{"compound": "alpha-aluminum trifluoride", "space_group": "R-3c", "system": "Mo incorporated on the Al sublattice", "method": "DD-RSH-CAM", "nearest-neighbor Mo-F distance (charge state +3) [Å]": 1.77, "Mo dopant offset from the lattice site at q = +3 [Å]": 0.00, "nearest-neighbor Mo-F distance (charge state +2) [Å]": 1.79, "Mo dopant offset from the lattice site at q = +2 [Å]": 0.01, "nearest-neighbor Mo-F distance (charge state +1) [Å]": 1.91, "Mo dopant offset from the lattice site at q = +1 [Å]": 0.00}
{"compound": "SiH₂Cl₂_ads → SiHCl₂_ads + H_ads on silicon-terminated Mo₃Si(110)", "method": "harmonic transition-state theory on RPBE//rev-vdW-DF2", "decadic logarithm of the forward rate coefficient in s⁻¹ at 200 °C": 10.7, "decadic logarithm of the forward rate coefficient in s⁻¹ at 300 °C": 11.2, "decadic logarithm of the forward rate coefficient in s⁻¹ at 400 °C": 11.6, "log10 of the fraction of gas-phase collisions with the surface that lead to reaction at 300 °C": -0.1}
{"compound": "oxygen vacancy near the a-HfO₂/a-Al₂O₃ interface", "system": "mixed Al/Hf coordination (2 Al, 1 Hf), 0.5 Å inside a-Al₂O₃ from interface 2", "method": "r²SCAN", "remark": "one site in one model; a nearby site is lower; a lower state of another sort isn't counted; not converged with the cell's size; a lower structure may be missing; the same calculation in HSE06 missed its lab check", "(+2/0) charge transition level above the a-HfO₂ VBM [eV]": 2.18}
{"compound": "the gas-phase dissociative electron attachment e⁻ + HfCp2Cl2 → HfCpCl2⁻ + Cp", "method": "PBE0-D3(BJ)//ωB97X-D3(BJ)", "remark": "not checked against measurements; a ground state's spin is unsure", "thermochemical threshold at 0 K [eV]": 3.19}